DFT results

At the HSEsol level, a (001)-oriented surface of SrPO3F (strontium monofluorophosphate) [P21/c, #14] (3.4 Å film) shows an IP of 7.70 eV.

According to PBEsol, a neutral Rh-on-Sn antisite (next to 5 Ca, 2 Pd, 1 Rh and 4 Sn) in Ca2RhPdSn4 [Amm2] (32-atom cell, from the pure elements) has a formation enthalpy of 0.94 eV.

At the PBEsol level, FeGaSc4(010) surface [C2/c, #15] (11.5 Å film) shows a WF of 3.39 eV.

At the PBEsol level, N4V3W3 [P4mm, #99] shows a formation energy per atom of -0.76 eV/atom.

At the HSE12 level, FeSc5Zn4 [P4/mmm, #123] shows a density of states N(E) averaged over approximately EF ± 0.2 eV of 0.410 states/eV per atom.

At the vdW-DF-cx level, NiP2Si [P3m1, #156] shows a density of states N(E) averaged over approximately EF ± 0.4 eV of 0.373 states/eV per atom.

At the HSE06 level, Al incorporated on the Pt sublattice (Al_Pt) in L12 Pt3Ti (1 in 24) (remark: doubtful: it includes the strain energy of another functional's geometry) shows an energy of substitution of 0.52 eV.

At the PET-OMAD-S (machine-learned potential) level, a neutral Hf vacancy (site 4 of 4) in Hf4NbC2N3 [Cm] (30-atom cell, from the pure elements) shows a formation enthalpy of 4.32 eV.

According to PET-OMat-S (machine-learned potential), Ta4FePt [P4/mcc] has a bulk modulus K of 218 GPa.

At the HSE06 level, AlIn2N2P(010) surface [Imm2, #44] (5.0 Å film) shows a theoretical electronic band gap of 0.00 eV.

At the N12 level, La incorporated on the Zr sublattice (La_Zr) in Ba2O6TiZr [Fm-3m, #225] (1 in 4) shows a largest atomic spin magnetic moment of 0.092 μ_B.

At the r2SCAN level, neutral As on the W site (As_W) in WAs2 (tungsten diarsenide) [C2/m, #12] (36-atom cell, As-rich) shows a formation enthalpy of 2.20 eV.

At the HSE06 level, P incorporated on the O sublattice (P_O) (3-fold site) in AsCaFMgO4 [C2/c, #15] (12.5% P) shows a unit-cell parameter a of 6.826 Å, a b lattice parameter of 9.122 Å, a cell length c of 7.376 Å, an average nearest-neighbor distance at the doped site of 2.198 Å and a lattice volume change on a per-atom basis of 8.833 %.

According to DD-r²SCANH, a neutral Ba-site vacancy (V_Ba) (site 2 of 3) in ordered Ba0.75Ca0.25Te [P2/c, #13] (32-atom cell) has a theoretical E_gap (HOMO-LUMO) of 0.000 eV.

According to HSE06, Ge incorporated on the C sublattice (Ge_C) (5-fold site) in rhombohedral tetraaluminium tricarbide [R-3m, #166] (1 in 27) has a theoretical maximum gap around the Fermi energy of 1.203 eV and a theoretical E_gap (HOMO-LUMO) of 1.203 eV. Experimentally, undoped Al4C3 (R-3m) has a band gap of 3.0 eV (approximate value).

At the PBEsol level, CdHg3SSe3 [Amm2, #38] shows a bulk modulus K of 54 GPa.

At the r²SCAN+rVV10 level, a neutral Ni-site vacancy (V_Ni) (6-fold site) in Ga2La2Ni3 [P21/m, #11] (28-atom cell) shows a density of states N(E) averaged over approximately EF ± 0.4 eV of 0.621 states/eV per atom.

At the HSE06 level, CoGeTe [Pbca, #61] shows a theoretical lowest direct bandgap of 0.871 eV. In the lab, it shows a band gap of 0.6 eV (orthorhombic, approximate).

According to r2SCAN, Au substituting for Pt in Pt2Si3 [P63/mmc] (1 in 16) has an energy of substitution of 1.95 eV.

According to HSE06+D3(BJ), Sb2Se2Te [R3m, #160] has a theoretical maximum gap around the Fermi energy of 0.510 eV and a theoretical E_gap (HOMO-LUMO) of 0.510 eV.

At the SG4 level, GeNb3Si2Ti3(10-10) surface [P-62m, #189] (17.7 Å film) shows a density of states N(E) averaged over approximately EF ± 0.2 eV of 0.730 states/eV per atom.

At the HSE06 level, AlLaZn(110) surface [C2/m, #12] (3.9 Å film) shows a WF of 3.25 eV.

At the HSE06 level, Al incorporated on the W sublattice (Al_W) in HfSiW [Pnma, #62] (1 in 8) shows a density of states N(E) averaged over approximately EF ± 0.4 eV of 0.303 states/eV per atom.

At the PBEsol level, CaBe2Ge2-type Ir2Si2Y shows a density of states N(E) averaged over approximately EF ± 0.4 eV of 0.473 states/eV per atom.

At the HSE06 level, the (110) surface of AuCu2 [I4/mmm] (8.6 Å film) shows a density of states N(E) averaged over approximately EF ± 0.2 eV of 0.235 states/eV per atom.

According to PBEsol, a neutral native Sc interstitial (Sc_i) in AlGaN3Sc [Cmc21, #36] (24-atom cell, from the pure elements) has a formation enthalpy of 3.95 eV.

According to SevenNet-0 (machine-learned potential), Al3CuIrNi [P4mm, #99] (remark: doubtful: it relaxed to a cell whose proportions differ from the given one's by over 8%) has a volume per atom of 13.2 Å3/atom.

At the r²SCAN+D3(BJ) level, As incorporated on the Te sublattice (As_Te) in Cs2PdSeTe [Cm, #8] (1 in 7) shows a net spin magnetization integrated over the cell of 1 μ_B and a largest atomic spin magnetic moment of 0.316 μ_B.

According to r²SCAN+rVV10, ordered MoSe0.5Te1.5 [Cm, #8] has a theoretical electronic band gap of 0.84 eV.

At the r²SCAN+rVV10 level, Al5Co2Ni2Ru [Amm2, #38] shows a net magnetization of 0.15 μ_B/atom.

According to r2SCAN, Ti4Mn2FePd [I-4m2] has a density of states N(E) averaged over approximately EF ± 0.4 eV of 0.472 states/eV per atom.

At the PET-OMat-S (machine-learned potential) level, Te incorporated on the Sb sublattice (Te_Sb) in As3In6P2Sb [P-4m2, #115] (1 in 4) shows an energy of substitution of -0.53 eV.